DFT results

Task: estimate the r2SCAN shifted to the HSE06 gap result for HgTiMoO6 (P3, #143).
Answer: photon energy at which the direct absorption coefficient reaches 1 μm⁻¹ 3.42 eV, computed absorption onset relative to the band gap 0.37 eV, photon energy at which the direct absorption coefficient reaches 10 μm⁻¹ 3.82 eV, direct contribution to the absorption coefficient at 589 nm 0.00 per μm and ideal solar cell efficiency for a 0.5 μm thick absorber with direct absorption only 1.5 %

Q: What does r2SCAN+rVV10 shifted to the HSE06 gap give for HgAl2Cl8 (C2/c)?
A: The photon energy at which the direct absorption coefficient reaches 1 μm⁻¹ is 4.20 eV, the computed absorption onset relative to the band gap is 0.25 eV, the photon energy at which the direct absorption coefficient reaches 10 μm⁻¹ is 4.40 eV, the direct contribution to the absorption coefficient at 589 nm is 0.00 per μm and the ideal solar cell efficiency for a 0.5 μm thick absorber with direct absorption only is 0.0 %.

Q: What does r2SCAN shifted to the HSE06 gap give for nabimusaite (KCa12Si4O18(SO4)2F)?
A: The photon energy at which the direct absorption coefficient reaches 1 μm⁻¹ is 6.34 eV, the computed absorption onset relative to the band gap is 0.33 eV, the photon energy at which the direct absorption coefficient reaches 10 μm⁻¹ is 7.67 eV, the direct contribution to the absorption coefficient at 589 nm is 0.00 per μm and the ideal solar cell efficiency for a 0.5 μm thick absorber with direct absorption only is 0.0 %.

Task: estimate the r2SCAN shifted to the HSE06 gap result for LiSr3BiO6 (C2/c, #15).
Answer: photon energy at which the direct absorption coefficient reaches 1 μm⁻¹ 4.10 eV, computed absorption onset relative to the band gap 0.42 eV, photon energy at which the direct absorption coefficient reaches 10 μm⁻¹ 4.49 eV, direct contribution to the absorption coefficient at 589 nm 0.00 per μm and ideal solar cell efficiency for a 0.5 μm thick absorber with direct absorption only 0.0 %

Q: What does r2SCAN shifted to the HSE06 gap give for RaYbF5 (C2/c, #15)?
A: The photon energy at which the direct absorption coefficient reaches 1 μm⁻¹ is 6.49 eV, the computed absorption onset relative to the band gap is 0.03 eV, the photon energy at which the direct absorption coefficient reaches 10 μm⁻¹ is 8.07 eV, the direct contribution to the absorption coefficient at 589 nm is 0.00 per μm and the ideal solar cell efficiency for a 0.5 μm thick absorber with direct absorption only is 0.0 %.

Task: estimate the r2SCAN+rVV10 shifted to the HSE06 gap result for PH4I (P4/nmm, #129).
Answer: photon energy at which the direct absorption coefficient reaches 1 μm⁻¹ 4.91 eV, computed absorption onset relative to the band gap 0.09 eV, photon energy at which the direct absorption coefficient reaches 10 μm⁻¹ 5.13 eV, direct contribution to the absorption coefficient at 589 nm 0.00 per μm and ideal solar cell efficiency for a 0.5 μm thick absorber with direct absorption only 0.0 %

Task: estimate the r2SCAN shifted to the HSE06 gap result for Nd4GeO8 (Pnma, #62) (remark: 4f levels left out).
Answer: photon energy at which the direct absorption coefficient reaches 1 μm⁻¹ 5.67 eV, computed absorption onset relative to the band gap 0.53 eV, photon energy at which the direct absorption coefficient reaches 10 μm⁻¹ 6.15 eV, direct contribution to the absorption coefficient at 589 nm 0.00 per μm and ideal solar cell efficiency for a 0.5 μm thick absorber with direct absorption only 0.0 %

Q: What does r2SCAN shifted to the HSE06 gap give for Dy5(BO3)2F9 (C2/c) (remark: 4f levels left out)?
A: The photon energy at which the direct absorption coefficient reaches 1 μm⁻¹ is 8.33 eV, the computed absorption onset relative to the band gap is 0.34 eV, the photon energy at which the direct absorption coefficient reaches 10 μm⁻¹ is 8.75 eV, the direct contribution to the absorption coefficient at 589 nm is 0.00 per μm and the ideal solar cell efficiency for a 0.5 μm thick absorber with direct absorption only is 0.0 %.

Task: estimate the r2SCAN+rVV10 shifted to the HSE06 gap result for MgN2Cl2 (C2/m, #12).
Answer: photon energy at which the direct absorption coefficient reaches 1 μm⁻¹ 7.33 eV, computed absorption onset relative to the band gap 0.03 eV, photon energy at which the direct absorption coefficient reaches 10 μm⁻¹ 7.55 eV, direct contribution to the absorption coefficient at 589 nm 0.00 per μm and ideal solar cell efficiency for a 0.5 μm thick absorber with direct absorption only 0.0 %

Q: What does r2SCAN shifted to the HSE06 gap give for CsNbO(SO4)2 (Pnma, #62)?
A: The photon energy at which the direct absorption coefficient reaches 1 μm⁻¹ is 4.74 eV, the computed absorption onset relative to the band gap is 0.14 eV, the photon energy at which the direct absorption coefficient reaches 10 μm⁻¹ is 5.17 eV, the direct contribution to the absorption coefficient at 589 nm is 0.00 per μm and the ideal solar cell efficiency for a 0.5 μm thick absorber with direct absorption only is 0.0 %.

Q: What does r2SCAN+U shifted to the HSE06 gap give for vanadium(III) metaphosphate (Cc, #9)?
A: The photon energy at which the direct absorption coefficient reaches 1 μm⁻¹ is 3.49 eV, the computed absorption onset relative to the band gap is 0.08 eV, the photon energy at which the direct absorption coefficient reaches 10 μm⁻¹ is 5.73 eV, the direct contribution to the absorption coefficient at 589 nm is 0.00 per μm and the ideal solar cell efficiency for a 0.5 μm thick absorber with direct absorption only is 1.0 %.

Task: estimate the r2SCAN+rVV10 shifted to the HSE06 gap result for C11H22INO2 (P21, #4).
Answer: photon energy at which the direct absorption coefficient reaches 1 μm⁻¹ 5.69 eV, computed absorption onset relative to the band gap 0.01 eV, photon energy at which the direct absorption coefficient reaches 10 μm⁻¹ 5.97 eV, direct contribution to the absorption coefficient at 589 nm 0.00 per μm and ideal solar cell efficiency for a 0.5 μm thick absorber with direct absorption only 0.0 %